First-principles data

| Formula | Space group | Case | Functional | Remark | Result |
|---|---|---|---|---|---|
| beta-Si3N4 | P63/m | P on Si's site next to a vacancy of N, in its lowest form at each charge | DD-r2SCAN | the supercell may bias an open shell's anisotropy; not checked against measurements | lowest principal elastic dipole moment at charge -3 and E_F = E_v (positive sign: defect expands the lattice) 7.5 eV; second-largest principal value of the elastic dipole tensor P_ij at q = -3 with the Fermi level at the valence band edge (positive sign for expansion) 11.3 eV; elastic dipole tensor, max. principal value (q = -3, E_F at VBM, > 0 for expansion) 27.8 eV |
| TaC | Fm-3m, No. 225 | diffusion of interstitial aluminum | DFT (r2SCAN) | not checked against measurements | migration energy for three-dimensional diffusion 2.50 eV; highest saddle-point energy along the Al diffusion path relative to bulk Al 10.60 eV |
| Si(111)(2×2) + 5.2 H/nm², adsorbed on the bare adatom–rest-atom surface | - | in-plane supercell area: 1.53 nm2 | r2SCAN+rVV10 | a rebuilt layer, which a real surface needn't reach; this method missed its lab check on level shifts | ΔV_vac relative to the unmodified surface, referenced to the bulk-like potential in the slab interior -0.12 eV |
| gaseous Zn(NHMe) | - | name: (methylamido)zinc | ωB97M-V//ωB97X-D3(BJ) | - | energy change on structural relaxation of the anion after vertical electron attachment -0.10 eV |
| one Ir atom on suspended single-layer 1H-MoS2 with one O substituting for S on the upper side | - | transition-state structure for through-plane migration across the sheet | r2SCAN+rVV10 | - | ΔE_def(sheet) 7.16 eV |
| bare, unpassivated NiSi(010) (space group No. 62, Pnma setting, b shortest) | - | C atom (in C3H9Si; bonded to 3 H and Si; one of 3 alike) of reacted SiMe3F (split into C3H9Si (on Si) and F (on Si)), adsorbed at a surface density of 0.89 × 10¹⁴ per cm² | PBEsol ΔSCF on r2SCAN+rVV10 geometries | its lab check passed, but had no case like this; the thin slab distorts; the surface is metastable, as it has a lower form; other products may be lower | C 1s binding energy (referenced to the Fermi level, calibrated to one measured line) 283.65 eV |
| amorphous organosilicate dielectric (SiCOH) averaging 0.67 methyl groups per silicon atom (simulated as Si27C18O45H54) | - | one Cl2 molecule, bottleneck of one cell, d(center–nearest atom) = 1.96 Å in the unperturbed host, guest–host d_min = 2.62 Å for Cl···H | transition-state theory on r2SCAN+rVV10 | not checked against measurements; the glass is a bond-switching model; for the intact gas, which may also react with the glass; a lower path may be missing; uncertain by an order of magnitude or more; a real film may be far more permeable | log10(P in mol/m/s/Pa) for the given cell, dilute-gas regime, 200 °C -17.1; log10(P in mol/m/s/Pa) for the given cell, dilute-gas regime, 400 °C -16.5 |
| wurtzite GaN with 33.3% Y on the cation sublattice | - | (0001)-oriented film at +3% biaxial strain, single Ga32Y16N48 special quasirandom structure, monodomain | DFT (r2SCAN) | not checked against measurements | elastic constant C11 210 GPa; elastic constant C12 103 GPa; elastic constant C13 100 GPa; elastic constant C33 195 GPa; elastic constant C44 77 GPa |
| aqueous silicon nitride etch step in which water breaks the Si-N bond of the model cluster Si(OH)3-N(SiH3)2 with the help of ethylene diamine | - | 3 added explicit waters, c(etchant) = 1 mol/L, along the associative path | PBE0-D3(BJ)/SMD//B3LYP-D4 | this method missed its lab check; ωB97M-V's Si-N barriers are far below those from measured etch rates | effective activation Gibbs energy at 25 °C (maximum rise above the lowest preceding minimum, reactants included) 63.8 kJ mol⁻¹; log10(k_Eyring/s⁻¹) per bond at 25 °C with 1 mol/L etchant 1.6 |
| non-crystalline SiO2 with 4.1 surface OH groups per square nanometer | - | HfI4 adsorbed on a full inhibitor layer of butylphosphonic acid (bound by BuPO3H2 + OH* → PC4H10O3* + H2O; 3.4 per nm²), 1.45 nm² periodic slab model | transition-state theory on r2SCAN+rVV10 | not checked against measurements; one patch of a glass that a learned potential made; the slab has a lower form; with estimated vibrations | Arrhenius E_a for molecular desorption at 250 °C 1.67 eV; log10(ν_des / s⁻¹) for desorption of the intact molecule at 250 °C 17.9; base-10 logarithm of the rate constant for desorption of the intact molecule in s⁻¹ at 150 °C -2.0; base-10 logarithm of the rate constant for desorption of the intact molecule in s⁻¹ at 250 °C 1.8; base-10 logarithm of the rate constant for desorption of the intact molecule in s⁻¹ at 350 °C 4.4 |
| the reaction CF3C(O)2CHC(CF3)O* → hfac* + O* on Ir(211) | - | hfac: hexafluoroacetylacetonate | harmonic transition-state theory on rev-vdW-DF2 | this method missed its lab check on barriers | log10 of the forward rate coefficient in s⁻¹ at 200 °C 3.6; log10 of the forward rate coefficient in s⁻¹ at 300 °C 5.3; log10 of the forward rate coefficient in s⁻¹ at 400 °C 6.5; 300 °C reverse rate constant per site at unit coverages, log10(k/s⁻¹) -4.7 |
| amorphous InGaZnO4 (cooled at 270 K/ps) | - | Zn atom (neighbours O at 1.92, 1.97 and 2.02 Å; nearest metal Zn at 2.79 Å; 2.13 Å from the defect) at an O vacancy (charge +1; the missing O was bonded to 1 In, 1 Ga and 2 Zn; nearest metals Ga at 1.8 Å, Zn at 2.1 Å, In at 2.3 Å, Zn at 2.7 Å and Ga at 3.5 Å) | DFT (r2SCAN) | a learned potential made the glass; it may ionize in a larger cell; this form is never the stable one in HSE06 | s-like net spin within the atom's PAW radius 0.030 electrons; spin-up minus spin-down p occupancy of the atom's PAW sphere 0.031 electrons; l = 2 spin population in the atom's PAW augmentation sphere 0.005 electrons |